B3LYP-D4/C-PCM gives intermediate, acid hydrolysis of Ga-Sb in Ga(OH)₂(H₂O)-SbH₂ by H₃O⁺ (aq), GaSb cluster model (3 further explicit waters, etchant at 1 mol/L, hydrolysis; at this point: with the bond whole and no new group other than water on the metal) a Ga-Sb distance (bond to the leaving group) of 3.196 Å.